First-principles data

At the rev-vdW-DF2 level, N<sub>2</sub>O adsorbed on the Ir(111) surface shows a smallest bond length between N of the adsorbate and Ir of the surface of 1.98 Å, a smallest bond length between O of the adsorbate and Ir of the surface of 2.05 Å, an internal N-N bond length of the adsorbate of 1.20 Å and an intramolecular N–O bond length of the adsorbed species of 1.35 Å.